formula	system	method	remark	result
NH2/H-terminated AlN(10-10) (one NH2 per surface Al, one H per surface N)	reaction N-H* + Ti(OiPr)4 → N-Ti(OiPr)3* + iPrOH (first ligand exchange), simulation cell of area 0.93 nm²	r2SCAN+rVV10	-	length of the new Ti-N bond in the product 1.94 Å
clean GaN(10-10)	O atom (in O4Ru; bonded to Ru, and to Ga of the surface) of reacted RuO4 (split into O3Ru (on Ga and N) and O (on Ga)), surface coverage 1.01 nm⁻²	PBEsol ΔSCF on r2SCAN+rVV10 geometries	its lab check passed, but had no case like this; other products may be lower; less sure, as electrons probably drifted into a level that the hole pulls down	core-level O 1s binding energy (from the vacuum level of the adsorbate-free surface, calibrated to one measured line) 535.45 eV